| Compound | Space group | System | Functional | Nearest-neighbor Na-Al distance (charge state +4) [Å] | Na dopant offset from the lattice site at q = +4 [Å] | Nearest-neighbor Na-P distance (charge state +1) [Å] | Na dopant offset from the lattice site at q = +1 [Å] | Nearest-neighbor Na-P distance (charge state 0) [Å] | Na dopant offset from the lattice site at q = 0 [Å] |
|---|---|---|---|---|---|---|---|---|---|
| InAl3P4 | #215 | Na_Al defect, ordered alloy | DD-RSH-CAM | 2.58 | 2.50 | 2.72 | 0.22 | 2.65 | 0.31 |